Calculated properties

formula	case	theory	remark	σ_2D along the armchair direction (tensile > 0) [N/m]	2D stress in the zigzag direction (tensile positive) [N/m]
2D GeS (monolayer, SnS prototype)	with -1% biaxial strain applied, after relaxing an initially polar structure	DFT (PBEsol)	not checked against measurements	-0.58	-0.89
an SnS-type monolayer of SnTe	at +2% biaxial strain, relaxed from a polar start	DFT (PBEsol)	not checked against measurements	1.09	1.26
2D GeSe (monolayer, SnS prototype)	+4% strain in the ZZ direction, AC lattice constant fixed, relaxed from a polar geometry	DFT (PBEsol)	not checked against measurements; another form is lower than the polar one	0.78	2.03